Computed values

a B2 TiFe(111) slab (Ti-terminated, with Fe beneath) was studied in r2SCAN, where its work function φ equals 3.3 eV.
a La2RuRh3As4(112) slab in P-4m2, #115 (RhAs-terminated, with La2RuRhAs2 beneath) was studied in r2SCAN, where its work function φ equals 4.0 eV.
The (101) surface of LuCu2Si2 in I4/mmm (ending in Lu over Cu) was studied in r2SCAN, where its work function φ equals 2.8 eV.
a Tb5Tl3(110) slab in I4/mcm, #140 (terminated by a half layer of Tb, with Tl beneath) was studied in r2SCAN, where its work function φ equals 3.4 eV.
a Fe4Pt(110) slab in I4/m, #87 (Fe-terminated, with Fe beneath) was studied in r2SCAN, where its work function φ equals 4.0 eV.
an Y2NiPt3Ge4(112) slab in P-4m2, #115 (PtGe-terminated, with Y2NiPtGe2 beneath) was studied in r2SCAN, where its work function φ equals 4.2 eV.
Within r2SCAN, a Zr3Cu4Ge2(11-20) slab in P-62m, #189 (terminated by 2 Cu, with CuGe2 beneath) is found to have a work function φ of 4.5 eV.
a NiCuSb2(0001) slab in P-3m1, #164 (Sb-terminated, with Ni beneath) was studied in r2SCAN, where its work function φ equals 4.6 eV.